orthorhombic Bi4HfSc3 [Cmmm]; r²SCAN+rVV10; average Bader charge of Sc 1.53 e; average Bader charge of Hf 1.54 e; average Bader charge of Bi -1.53 e
monoclinic Al3AuCa3 [C2/m]; DFT-r2SCAN; average Bader charge of Ca 1.35 e; average Bader charge of Au -2.65 e; average Bader charge of Al -0.47 e
triclinic AsIn2O5 [P-1]; DFT-r2SCAN; average Bader charge of In 1.73 e; average Bader charge of As 2.83 e; average Bader charge of O -1.26 e
monoclinic AsGeW [C2/m]; DFT-r2SCAN; average Bader charge of W 0.62 e; average Bader charge of Ge -0.28 e; average Bader charge of As -0.34 e
LaRhPdSn [P-6m2]; DFT-r2SCAN; average Bader charge of La 1.54 e; average Bader charge of Rh -0.92 e; average Bader charge of Pd -0.80 e; average Bader charge of Sn 0.18 e
monoclinic CuGe6Yb2 [C2/m]; DFT-r2SCAN; average Bader charge of Yb 1.42 e; average Bader charge of Cu -0.24 e; average Bader charge of Ge -0.43 e
hexagonal Ag3MgSc5 [P63/mcm]; DFT-r2SCAN; average Bader charge of Sc 1.34 e; average Bader charge of Ag -2.53 e
orthorhombic In5La2Ni4 [Fmmm]; DFT-r2SCAN; average Bader charge of La 1.48 e; average Bader charge of Ni -0.65 e; average Bader charge of In -0.07 e
Y3AuC [Pnma]; DFT-r2SCAN; average Bader charge of Y 1.65 e; average Bader charge of Au -2.57 e; average Bader charge of C -2.38 e
YCoRuB2 [I-4m2]; DFT-r2SCAN; average Bader charge of Y 1.80 e; average Bader charge of Co -0.17 e; average Bader charge of Ru -0.61 e; average Bader charge of B -0.51 e
Pd8Cu3 [C2/m]; DFT-r2SCAN; average Bader charge of Pd -0.11 e; average Bader charge of Cu 0.28 e
Ag2SbTeSe4 [C2/c]; DFT-r2SCAN; average Bader charge of Ag 0.38 e; average Bader charge of Sb 0.99 e; average Bader charge of Te 0.52 e; average Bader charge of Se -0.57 e
Sr6Zn2In [Immm]; DFT-r2SCAN; average Bader charge of Sr 1.07 e; average Bader charge of Zn -1.80 e; average Bader charge of In -2.55 e
hexagonal HIPbSe [P63mc]; r²SCAN+rVV10; average Bader charge of Pb 1.03 e; average Bader charge of H -0.02 e; average Bader charge of Se -0.44 e; average Bader charge of I -0.56 e
tetragonal ScSnY [P4/nmm]; DFT-r2SCAN; average Bader charge of Y 1.31 e; average Bader charge of Sc 1.10 e; average Bader charge of Sn -2.41 e
rhombohedral As2BaZr [R3m]; r²SCAN+rVV10; average Bader charge of Ba 1.24 e; average Bader charge of Zr 1.82 e; average Bader charge of As -1.53 e
rhombohedral BaIn3Sr3 [R-3m]; DFT-r2SCAN; average Bader charge of Ba 1.02 e; average Bader charge of Sr 1.26 e; average Bader charge of In -1.60 e
orthorhombic GaIn2PdPt2Zr3 [Amm2]; DFT-r2SCAN; average Bader charge of Zr 1.71 e; average Bader charge of Pd -1.24 e; average Bader charge of Pt -1.98 e; average Bader charge of In 0.02 e; average Bader charge of Ga 0.05 e
monoclinic Al4Cu2La3 [C2/m]; DFT-r2SCAN; average Bader charge of La 1.24 e; average Bader charge of Cu -1.52 e; average Bader charge of Al -0.17 e
rhombohedral Cs2KNp3O12 [R-3m]; DFT-r2SCAN; average Bader charge of Cs 0.92 e; average Bader charge of K 0.89 e; average Bader charge of Np 2.96 e; average Bader charge of O -0.97 e
tetragonal As4Cu4La3O2 [I4/mmm]; DFT-r2SCAN; average Bader charge of La 1.86 e; average Bader charge of Cu 0.14 e; average Bader charge of As -0.86 e; average Bader charge of O -1.35 e
Ba2CuMgCr2F14 [C2/c]; r²SCAN+U; average Bader charge of Ba 1.76 e; average Bader charge of Cu 1.45 e; average Bader charge of Mg 1.82 e; average Bader charge of Cr 2.05 e; average Bader charge of F -0.78 e
orthorhombic MgMo2O5 [Cmcm]; r²SCAN+U; average Bader charge of Mg 1.77 e; average Bader charge of Mo 2.34 e; average Bader charge of O -1.29 e
triclinic C18H26 [P-1]; r²SCAN+rVV10; average Bader charge of C -0.03 e; average Bader charge of H 0.02 e
tetragonal CaFe2Si2 [I4/mmm]; DFT-r2SCAN; average Bader charge of Ca 1.36 e; average Bader charge of Fe 0.00 e; average Bader charge of Si -0.68 e
Sc2FeRhGa4 [Amm2]; DFT-r2SCAN; average Bader charge of Sc 1.56 e; average Bader charge of Fe -0.42 e; average Bader charge of Rh -1.27 e; average Bader charge of Ga -0.36 e
triclinic C15H10N2OS [P-1]; r²SCAN+rVV10; average Bader charge of C 0.18 e; average Bader charge of H 0.08 e; average Bader charge of O -1.17 e; average Bader charge of N -1.25 e; average Bader charge of S 0.17 e
BaCu8P4 [I4/m]; DFT-r2SCAN; average Bader charge of Ba 1.39 e; average Bader charge of Cu 0.23 e; average Bader charge of P -0.81 e
C16H12CuN4O4 [C2/c]; r²SCAN+rVV10; average Bader charge of Cu 1.21 e; average Bader charge of C 0.45 e; average Bader charge of O -1.24 e; average Bader charge of N -1.35 e; average Bader charge of H 0.16 e
trigonal CoF2N2 [P-3m1]; r²SCAN+rVV10; average Bader charge of Co 1.52 e; average Bader charge of N 0.00 e; average Bader charge of F -0.76 e
monoclinic Al4Cu2Mg8Si7 [Pm]; DFT-r2SCAN; average Bader charge of Mg 1.57 e; average Bader charge of Cu -1.21 e; average Bader charge of Al 1.50 e; average Bader charge of Si -2.30 e
Co2VSn [Fm-3m]; DFT-r2SCAN; average Bader charge of Co -0.54 e; average Bader charge of V 1.00 e; average Bader charge of Sn 0.07 e